LDA gives GaV₂Ge (P6₃/mmc, No. 194) (remark: doubtful) a density of states N(E) averaged over approximately EF ± 0.2 eV of 0.896 states/eV per atom.

r2SCAN gives PdNb₂S₄ (C2/m, No. 12) a density of states N(E) averaged over approximately EF ± 0.2 eV of 0.489 states/eV per atom, a Hill shear modulus of 25.87 GPa, a VRH-averaged elastic modulus E of 70.93 GPa, a νH of 0.371, a speed of sound (longitudinal, polycrystalline) of 4.731 km/s and a speed of sound (shear waves, polycrystal) of 2.143 km/s.

r2SCAN predicts that Ir₃W (Pm3̄m, No. 221) has a density of states N(E) averaged over approximately EF ± 0.2 eV of 0.662 states/eV per atom and an average Fermi velocity of 4.757 10⁵ m/s.

HISS predicts that AlNi₄Ca₄ (C2/m, No. 12) ((010) in-plane biaxial strain of +0.75%) has a density of states N(E) averaged over approximately EF ± 0.2 eV of 0.362 states/eV per atom, a strain energy of 0.636 meV atom⁻¹ and a direction-averaged in-plane stress σip (positive for tension) of 0.701 GPa.